Computed values

formula & case & theory & remark & result \\
\hline
amorphous In-Zn oxide (In:Zn = 1:3) & nearest metal to an H on metal at an O vacancy holding one H (charge -1; with two electrons trapped on metals) & r2SCAN ΔSCF & not checked against measurements; a learned potential made the glass; most sites may ionize in a larger cell; some sites include a lasting rearrangement of the glass; most sites are probably less stable than at charge +1 & Zn 2p binding energy shift scatter (1σ, 8 sites where the selected atom is Zn) 0.29 eV \\
amorphous InGaZnO4 (cooled at 270 K/ps) & random atom, defect-free & HSE06 ΔSCF on r2SCAN geometries & not checked against measurements; a learned potential made the glass & 1σ spread of the Zn 2p core-level binding-energy shift over 16 sites 0.29 eV \\
amorphous In-Zn oxide (In:Zn = 1:1) & metal with a share of the trapped electrons at interstitial H (charge -1; with two electrons trapped on metals) & r2SCAN ΔSCF & not checked against measurements; a learned potential made the glass; some sites may ionize in a larger cell; most sites include a lasting rearrangement of the glass; most sites are probably less stable than at charge +1 & Zn 2p binding energy shift scatter (1σ, 6 sites where the selected atom is Zn) 0.23 eV \\